{"compound": "wurtzite GaN co-doped with Zn (8.33% of cation sites) and Ti (8.33% of cation sites)", "system": "unstressed, one Ga40Zn4Ti4N48 SQS, +P to −P along the lowest unconstrained path located, 48 f.u. switched", "method": "PBEsol", "remark": "not checked against measurements", "switching barrier [meV per formula unit]": 97.5}
{"compound": "wurtzite Al0.75Sc0.25N with B on 2.08% of the cation sites", "system": "stress-free, one quasi-random Al35Sc12BN48 cell, lowest unconstrained path found for polarization reversal in 48 formula units", "method": "HSE06 on r2SCAN+rVV10 geometries", "remark": "not checked against measurements", "switching barrier [meV per formula unit]": 65.4}
{"compound": "polar o-Hf0.5Zr0.5O2 with 6.25% of the cations replaced by La and 1.56% of the O sites left vacant as compensation", "system": "Hf15Zr15La2O63 SQS (one configuration), (111) film strained biaxially by -1%, collective polarization reversal, anions crossing the cation planes, Pbcm-mediated", "method": "HSE06 on r2SCAN+rVV10 geometries", "remark": "not checked against measurements", "switching barrier [meV per formula unit]": 158.9}
{"compound": "wurtzite AlN co-doped with Zn (25% of cation sites) and Zr (25% of cation sites)", "system": "stress-free, one Al24Zn12Zr12N48 SQS, homogeneous ferroelectric reversal along the path through the layered-hexagonal nonpolar reference", "method": "HSE06 on r2SCAN+rVV10 geometries", "remark": "not checked against measurements", "switching barrier [meV per formula unit]": 118.2}
{"compound": "La-doped wurtzite Ga0.75Sc0.25N with La on 16.7% of cation sites", "system": "unstressed, one Ga28Sc12La8N48 SQS, +P to −P along the lowest unconstrained path located, 48 f.u. switched", "method": "HSE06 on r2SCAN+rVV10 geometries", "remark": "not checked against measurements", "switching barrier [meV per formula unit]": 30.5}
{"compound": "wurtzite GaN doped with 25% Sc on the cation sites, with the dopants aligned in continuous columns along the c axis", "system": "homogeneous ferroelectric switching via the layered hexagonal (h-BN-like) state, Ga36Sc12N48 supercell, zero external stress", "method": "LDA", "remark": "not checked against measurements", "switching barrier [meV per formula unit]": 262.0, "energy of the reversed state relative to the start, with the dopants left in place [meV per formula unit]": -0.1}
{"compound": "polar o-ZrO2 with 6.25% of the cations replaced by Sc and 1.56% of the O sites left vacant as compensation", "system": "-1% biaxially strained (111) film, disorder represented by a single Zr30Sc2O63 SQS, concerted polarization flip, polar and spacer layers exchanging roles", "method": "r2SCAN", "remark": "not checked against measurements", "switching barrier [meV per formula unit]": 37.6, "energy of the reversed state relative to the start, with the dopants left in place [meV per formula unit]": 15.5, "spontaneous polarization (half the charge switched along c) [μC/cm²]": 50.2}
{"compound": "In-doped wurtzite GaN with In on 41.7% of cation sites", "system": "unstressed, one Ga28In20N48 SQS, +P to −P along the lowest unconstrained path located, 48 f.u. switched", "method": "PBEsol", "remark": "not checked against measurements", "switching barrier [meV per formula unit]": 101.8}
{"compound": "HfO2 in the polar orthorhombic Pca2_1 phase", "system": "(101) thin film, -2% biaxial misfit strain, collective polarization reversal passing through the tetragonal structure", "method": "LDA", "remark": "not checked against measurements", "switching barrier [meV per formula unit]": 82.6, "spontaneous polarization (half the charge switched along c) [μC/cm²]": 60.9}
{"compound": "Be/O co-substituted wurtzite Al0.67Sc0.33N (4.17% of cation sites Be, 4.17% of anion sites O)", "system": "stress-free, one Al30Sc16Be2N46O2 SQS, homogeneous ferroelectric reversal along the path through the layered-hexagonal nonpolar reference", "method": "LDA", "remark": "not checked against measurements", "switching barrier [meV per formula unit]": 52.2, "energy of the reversed state relative to the start, with the dopants left in place [meV per formula unit]": 2.2, "spontaneous polarization (half the charge switched along c) [μC/cm²]": 106.5}
{"compound": "Ca/O co-substituted wurtzite Al0.67Sc0.33N (8.33% of cation sites Ca, 8.33% of anion sites O)", "system": "unstressed, one Al28Sc16Ca4N44O4 SQS, +P to −P along the lowest unconstrained path located, 48 f.u. switched", "method": "r2SCAN+rVV10", "remark": "not checked against measurements", "switching barrier [meV per formula unit]": 62.7}
{"compound": "wurtzite AlN with B on 25% of the cation sites", "system": "stress-free, one quasi-random Al36B12N48 cell, lowest unconstrained path found for polarization reversal in 48 formula units", "method": "HSE06 on r2SCAN+rVV10 geometries", "remark": "not checked against measurements", "switching barrier [meV per formula unit]": 60.2}
{"compound": "polar orthorhombic (Pca21) ZrO2 with Bi on 6.25% of the cation sites and compensating vacancies on 1.56% of the O sites", "system": "stress-free, one quasi-random Zr30Bi2O63 cell, lowest unconstrained path found for polarization reversal in 32 formula units", "method": "LDA", "remark": "not checked against measurements", "switching barrier [meV per formula unit]": 29.8}
{"compound": "polar orthorhombic (Pca2_1) ZrO2, Y on 6.25% of cation sites, compensating O vacancies on 1.56% of O sites, uncompensated O vacancies on 1.56% of O sites", "system": "stress-free cell, one SQS of composition Zr30Y2O62, uniform +P to -P reversal, polar ↔ spacer layers", "method": "r2SCAN+rVV10", "remark": "not checked against measurements", "switching barrier [meV per formula unit]": 30.5, "energy of the reversed state relative to the start, with the dopants left in place [meV per formula unit]": 7.4, "spontaneous polarization (half the charge switched along c) [μC/cm²]": 51.6}
{"compound": "Pca2₁ Hf0.5Zr0.5O2 with 6.25% Ti on the cation sites", "system": "+1% biaxially strained (001) film, disorder represented by a single Hf15Zr15Ti2O64 SQS, concerted polarization flip, polar and spacer layers exchanging roles", "method": "r2SCAN+rVV10", "remark": "not checked against measurements", "switching barrier [meV per formula unit]": 32.1, "energy of the reversed state relative to the start, with the dopants left in place [meV per formula unit]": -0.1, "spontaneous polarization (half the charge switched along c) [μC/cm²]": 48.1}
{"compound": "polar orthorhombic (Pca21) HfO2 with Y on 12.5% of the cation sites and compensating vacancies on 3.12% of the O sites", "system": "stress-free, one quasi-random Hf28Y4O62 cell, lowest unconstrained path found for polarization reversal in 32 formula units", "method": "r2SCAN", "remark": "not checked against measurements; its saddle is one of uniform reversal", "switching barrier [meV per formula unit]": 36.1}
{"compound": "Hf0.5Zr0.5O2 in the polar orthorhombic Pca2_1 phase", "system": "stress-free, single Hf16Zr16O64 special quasirandom structure, collective polarization reversal through the nonpolar tetragonal intermediate", "method": "r2SCAN+rVV10", "remark": "not checked against measurements", "switching barrier [meV per formula unit]": 62.2, "spontaneous polarization (half the charge switched along c) [μC/cm²]": 53.8}
{"compound": "Pca2₁ Hf0.5Zr0.5O2 with 6.25% Ce on the cation sites", "system": "stress-free, single Hf15Zr15Ce2O64 special quasirandom structure, collective polarization reversal through the nonpolar tetragonal intermediate", "method": "r2SCAN+rVV10", "remark": "not checked against measurements", "switching barrier [meV per formula unit]": 51.2, "energy of the reversed state relative to the start, with the dopants left in place [meV per formula unit]": 3.0, "spontaneous polarization (half the charge switched along c) [μC/cm²]": 51.6}
{"compound": "polar o-phase of ZrO2 (space group Pca2_1) doped with Nb at 12.5% of cation sites and charge-balanced by vacancies on 3.12% of cation sites", "system": "zero stress, single Zr27Nb4O64 SQS, homogeneous polarization switching via Pbcm, O ions crossing the cation planes", "method": "r2SCAN+rVV10", "remark": "not checked against measurements", "switching barrier [meV per formula unit]": 132.6, "energy of the reversed state relative to the start, with the dopants left in place [meV per formula unit]": 1.0, "spontaneous polarization (half the charge switched along c) [μC/cm²]": 66.7}
{"compound": "GaN in the B4 (wurtzite) structure", "system": "(0001) thin film, in-plane biaxial strain +1%, homogeneous ferroelectric switching along the path through the planar h-BN-like configuration", "method": "r2SCAN+rVV10", "remark": "not checked against measurements", "switching barrier [meV per formula unit]": 534.7}
{"compound": "Y-doped wurtzite GaN with Y on 16.7% of cation sites", "system": "(0001) film, +3% biaxial strain, Ga40Y8N48 SQS cell, homogeneous polarization switching via the h-BN-like structure", "method": "HSE06 on r2SCAN+rVV10 geometries", "remark": "not checked against measurements", "switching barrier [meV per formula unit]": 328.5}
{"compound": "polar orthorhombic (Pca21) Hf0.5Zr0.5O2 with Cd on 6.25% of the cation sites and compensating vacancies on 3.12% of the O sites", "system": "stress-free, one quasi-random Hf15Zr15Cd2O62 cell, uniform polarization reversal with the polar and spacer layers swapping roles", "method": "r2SCAN+rVV10", "remark": "not checked against measurements", "switching barrier [meV per formula unit]": 61.1, "energy of the reversed state relative to the start, with the dopants left in place [meV per formula unit]": 39.9, "spontaneous polarization (half the charge switched along c) [μC/cm²]": 48.6}
{"compound": "polar o-HfO2 with 6.25% of the cations replaced by Mn and 3.12% of the O sites left vacant as compensation", "system": "stress-free, single Hf30Mn2O62 special quasirandom structure, collective polarization reversal through the nonpolar tetragonal intermediate", "method": "HSE06 on r2SCAN+rVV10 geometries", "remark": "not checked against measurements", "switching barrier [meV per formula unit]": 54.0}
{"compound": "Pca2₁ ZrO2 with 6.25% Ce on the cation sites", "system": "Zr30Ce2O64 SQS (one configuration), (001) film strained biaxially by -1%, collective polarization reversal, anions crossing the cation planes, Pbcm-mediated", "method": "r2SCAN+rVV10", "remark": "not checked against measurements", "switching barrier [meV per formula unit]": 127.5, "energy of the reversed state relative to the start, with the dopants left in place [meV per formula unit]": -0.1, "spontaneous polarization (half the charge switched along c) [μC/cm²]": 67.5}
{"compound": "wurtzite AlN with Zn on 4.17% of the cation sites and Si on 4.17% of the cation sites", "system": "stress-free, one quasi-random Al44Zn2Si2N48 cell, uniform polarization reversal through the layered hexagonal structure", "method": "r2SCAN+rVV10", "remark": "not checked against measurements", "switching barrier [meV per formula unit]": 252.5, "energy of the reversed state relative to the start, with the dopants left in place [meV per formula unit]": 0.8, "spontaneous polarization (half the charge switched along c) [μC/cm²]": 135.9}
{"compound": "polar o-ZrO2 with 6.25% of the cations replaced by Al and 1.56% of the O sites left vacant as compensation", "system": "film orientation (001), -2% biaxial strain, single quasi-random Zr30Al2O63 supercell, lowest unconstrained path located for switching 32 formula units", "method": "r2SCAN", "remark": "not checked against measurements", "switching barrier [meV per formula unit]": 29.8}
{"compound": "Y-doped wurtzite Al0.75Sc0.25N with Y on 8.33% of cation sites", "system": "(0001) film, -3% biaxial strain, Al32Sc12Y4N48 SQS cell, homogeneous polarization switching via the h-BN-like structure", "method": "HSE06 on r2SCAN+rVV10 geometries", "remark": "not checked against measurements", "switching barrier [meV per formula unit]": 493.8}
{"compound": "orthorhombic Pca2_1 Hf0.5Zr0.5O2 with Gd and Ga on 3.12% and 3.12% of the cation sites and compensating V_O on 1.56% of the O sites", "system": "unstressed, one Hf15Zr15GdGaO63 SQS, +P to −P along the lowest unconstrained path located, 32 f.u. switched", "method": "HSE06 on r2SCAN+rVV10 geometries", "remark": "not checked against measurements", "switching barrier [meV per formula unit]": 30.6}
{"compound": "orthorhombic Pca2_1 ZrO2 with La and Al on 3.12% and 3.12% of the cation sites and compensating V_O on 1.56% of the O sites", "system": "stress-free, single Zr30LaAlO63 special quasirandom structure, collective polarization reversal through the nonpolar tetragonal intermediate", "method": "PBEsol", "remark": "not checked against measurements", "switching barrier [meV per formula unit]": 24.0, "energy of the reversed state relative to the start, with the dopants left in place [meV per formula unit]": 15.3, "spontaneous polarization (half the charge switched along c) [μC/cm²]": 47.9}
{"compound": "polar orthorhombic (Pca21) Hf0.5Zr0.5O2 with N on 6.25% of the anion sites and compensating vacancies on 3.12% of the O sites", "system": "stress-free, one quasi-random Hf16Zr16O58N4 cell, uniform polarization reversal with the polar and spacer layers swapping roles", "method": "r2SCAN", "remark": "not checked against measurements", "switching barrier [meV per formula unit]": 43.8, "energy of the reversed state relative to the start, with the dopants left in place [meV per formula unit]": 37.7, "spontaneous polarization (half the charge switched along c) [μC/cm²]": 43.8}
{"compound": "polar orthorhombic (Pca21) HfO2 with Ga on 18.8% of the cation sites and compensating vacancies on 4.69% of the O sites", "system": "stress-free, one quasi-random Hf26Ga6O61 cell, uniform polarization reversal with oxygen crossing the cation planes, through Pbcm", "method": "HSE06 on r2SCAN+rVV10 geometries", "remark": "not checked against measurements", "switching barrier [meV per formula unit]": 200.8}
{"compound": "polar orthorhombic (Pca21) Hf0.5Zr0.5O2 with Ga on 6.25% of the cation sites and compensating vacancies on 1.56% of the O sites", "system": "(001) film at -1% biaxial strain, one quasi-random Hf15Zr15Ga2O63 cell, uniform polarization reversal through the tetragonal structure", "method": "HSE06 on r2SCAN+rVV10 geometries", "remark": "not checked against measurements", "switching barrier [meV per formula unit]": 46.1}